HgTcF6 in No. 12 was studied in r2SCAN+rVV10, where its exfoliation energy per unit area equals 22.0 meV Å⁻², its exfoliation energy E_exf equals 76 meV per atom and its ionisation energy of the monolayer equals 7.59 eV.
Si_Hf–Sr_Hf in HfO2 (hafnium dioxide) in No. 29 was studied in HSE06 hybrid DFT, where its metastable trap level Et − Ev (−/2−) equals 1.37 eV, its metastable trap depth Ec − Et (−/2−) equals 4.72 eV, its metastable trap level Et − Ev (2−/3−) equals 5.71 eV and its metastable trap depth Ec − Et (2−/3−) equals 0.37 eV.
Within r2SCAN+rVV10, Sr3In2P4 in No. 58 is found to have an atomic volume of 26.6 Å³ per atom.
Within r2SCAN meta-GGA, migration of the N interstitial in bixbyite scandium(III) oxide (q = +3) is found to have a 3D migration energy barrier Em of 0.61 eV.
Within r2SCAN meta-GGA, an excess electron self-trapped as a small polaron in SrSc2S4 in No. 62 (remark: no self-trapped carrier was found) is found to have a stabilisation energy of the self-trapped state of 0.00 eV.
TaNbC (0001) in No. 156 (Nb-terminated, with C beneath and, on the other side, Ta-terminated, with C beneath) was studied in r2SCAN meta-GGA, where its mean specific surface energy equals 2.88 J m⁻² and its mean tensile surface stress τ (in-plane average) equals 2.5 N/m.
The (10-1) surface of Ba2Bi2O5 in P21/c (ending in BaO over Bi, from the bulk band edges) was studied in r2SCAN meta-GGA, where its E_vac − E_VBM equals 4.09 eV.
La on Sr's site in Sr2PO3N in Pnma (site 4c at 0.01 0.25 0.2, in the growth that favours it most) was studied in r2SCAN with HSE06 band edges (remark: further charges may be stable), where its formation energy in the +1 charge state with the Fermi level at the valence band maximum equals -2.46 eV.
Within r2SCAN meta-GGA, the neutral point defect V_Ge in Mn2Ge in No. 194 (in the germanium-rich limit) (remark: ends as Mn on Ge's site beside a vacancy of Mn) is found to have an E_f of 1.03 eV.
The point defect Cl_O in orthorhombic lead monoxide was studied in r2SCAN+rVV10 with HSE06 band edges, where its trap level Et − Ev (+/0) equals 2.95 eV and its trap depth Ec − Et (+/0) equals 0.00 eV.
Within r2SCAN meta-GGA, a random solid solution of Cu0.75Fe2.25Sn in No. 194 is found to have an average NN distance d(Fe–Fe) of 2.66 Å, an average Fe–Cu nearest-neighbor distance of 2.72 Å, an average Fe–Sn nearest-neighbor distance of 2.77 Å, an average NN distance d(Cu–Cu) of 2.67 Å and an average Cu–Sn nearest-neighbor distance of 2.73 Å.
Within r2SCAN meta-GGA, tin dissolved at low concentration in BaTiCuAs2 in No. 119 (remark: it replaces Ba) is found to have a ΔH_soln (at solute saturation) of 0.79 eV and a solute relaxation volume of 2.9 Å³ per solute atom.
monoclinic silicon pyrophosphate (001) in No. 14 (O-terminated, with O beneath, from the bulk band edges) was studied in HSE06 hybrid DFT, where its electron affinity equals 3.38 eV.
Interstitial V in V2O5 in Pnma (in equilibrium with the phases into which the crystal would decompose) was studied in r2SCAN+rVV10 with HSE06 band edges (remark: further charges may be stable), where its formation energy in the +5 charge state with the Fermi level at the valence band maximum equals -9.62 eV, its formation energy in the +4 charge state with the Fermi level at the valence band maximum equals -7.86 eV, its formation energy in the +2 charge state with the Fermi level at the valence band maximum equals -3.18 eV and its formation energy in the +1 charge state with the Fermi level at the valence band maximum equals -0.27 eV.
The point defect H_i in Cd4BeSe5 in No. 82 (Δμ at the growth limit of lowest defect ΔHf) was studied in r2SCAN+rVV10 with HSE06 band edges, where its formation energy in the +1 charge state with the Fermi level at the valence band maximum equals 0.68 eV and its formation energy in the -1 charge state with the Fermi level at the valence band maximum equals 3.79 eV.
Within r2SCAN meta-GGA, the (10-10) surface of La3MnGaS7 in P63 (ending in S over S and La) is found to have a local magnetic moment of the topmost Mn atoms of 4.20 μB.
Within r2SCAN meta-GGA, the (0001) surface of MoP in P-6m2 (ending in P over Mo) is found to have a workfunction of 5.69 eV.
Y5Sb4S (001) in No. 87 (Y5Sb4S-terminated, with Y5Sb4S beneath) was studied in r2SCAN+rVV10, where its Y surface-atom displacement along the outward normal, referenced to the slab center equals -0.18 Å, its Sb surface-atom displacement along the outward normal, referenced to the slab center equals 0.20 Å and its S surface-atom displacement along the outward normal, referenced to the slab center equals -0.22 Å.
Within HSE06 hybrid DFT, the (10-2) surface of PrAl3(BO3)4 in C2/c (ending in O (out of 3 O) over half a plane of B4O6, 2 O (out of 3 O) and PrAl3, from the bulk band edges) (remark: 4f levels left out) is found to have an E_vac − E_VBM of 9.05 eV.
The point defect Cr_Sc in half-Heusler ScAuSn was studied in r2SCAN with HSE06 band edges, where its trap level Et − Ev (0/−) equals 0.07 eV and its trap depth Ec − Et (0/−) equals 0.24 eV.
Within HSE06 hybrid DFT, a random solid solution of Pb0.257Ge0.743Te in No. 160 is found to have an energy gap Eg from the VBM to the CB valley at k ≈ (0.37, 0, 0.44) of 1.18 eV and an Eg to the CB edge at the BZ-boundary k-point (0, 0, 1.5) of 1.31 eV.
ZnFeF4 (110) in No. 65 (F-terminated, with Fe beneath, from the bulk band edges) was studied in HSE06 hybrid DFT, where its electron affinity equals 3.40 eV.
Ga4Sb3As (210) in No. 215 (Ga-terminated, with 2 Sb beneath, from the bulk band edges) was studied in HSE06 hybrid DFT, where its E_vac − E_VBM equals 4.66 eV.
Vacancy-mediated Na self-diffusion in Na14Mn2O9 in No. 147 (ion charge: 1, path: the easiest that leads in all three directions) was studied in r2SCAN+U on a learned potential's paths, where its energy barrier for 3D migration equals 0.72 eV.